Computed values

crystal & space group & system & method & remark & result \\
\hline
tetragonal GdMg$_{2}$Sn & P4/mmm, No. 123 & - & r²SCAN & - & E$_{f}$ -0.45 eV atom⁻¹ \\
tetragonal La$_{4}$InTe$_{3}$ (001) surface & I4/mmm, No. 139 & - & r²SCAN & on the La2InTe side of (001), O next to La, H to In and La & r2SCAN activation energy for dissociation of adsorbed H$_{2}$O 0.55 eV; E$_{ads}$(dissociated H$_{2}$O, adjacent fragments, r2SCAN) -1.51 eV; energy of the H$_{2}$O dissociation transition state with the r2SCAN functional -0.212 eV \\
hexagonal ZrNbRh$_{6}$ & P6$_{3}$/mmc, No. 194 & - & r²SCAN & - & mass density 11.25 g/cm³; energy above the convex hull of competing phases 13 meV/atom; cohesion energy 6.24 eV atom⁻¹; N(E$_{F}$) 0.71 per eV per atom \\
orthorhombic La$_{3}$Ag$_{4}$Sn$_{4}$ & Immm, No. 71 & - & r²SCAN & - & theoretical VBM–CBM gap 0.00 eV \\
CaMn4O8 & P21/c & - & r²SCAN & - & maximum local moment m$_{max}$ 3.15 μ_B; μ_0M_s 0.00 T; energetic preference for ferromagnetism over the lowest-lying alternative ordering -33 meV per magnetic atom \\
monoclinic gallium sesquitelluride (Ga$_{2}$Te$_{3}$) & Cc, No. 9 & (13-3)-oriented surface & r²SCAN & - & specific surface energy 0.36 J/m2 \\
monoclinic Ge$_{5}$Te$_{6}$ & C2/m, No. 12 & elements: metals & r²SCAN & - & minimum anti-site pair energy 0.96 eV \\
orthorhombic AgCdInSe$_{3}$ & C222$_{1}$, No. 20 & - & r²SCAN & - & electronic contribution to the dielectric constant from r2SCAN 7.71 \\
tetragonal AgAl$_{3}$As$_{2}$Te$_{2}$ & P-4m2, No. 115 & - & HSE06 & - & net spin moment 0.00 Bohr magnetons per atom \\
cubic LiRh$_{4}$Al$_{3}$ & Im-3m, No. 229 & - & r²SCAN & - & mass density 8.04 g/cm³; energy above the convex hull of competing phases 15 meV/atom; cohesion energy 5.24 eV atom⁻¹; N(E$_{F}$) 0.26 per eV per atom \\
cubic Ti$_{3}$Pd & Pm-3n, No. 223 & neutral palladium-site vacancy & r²SCAN & - & vacancy-induced Δμ$_{tot}$ -8.13 μ_B \\
hexagonal Ru$_{3}$Rh (20-21) surface & P6$_{3}$/mmc, No. 194 & - & r²SCAN & - & specific surface energy 2.97 J/m2 \\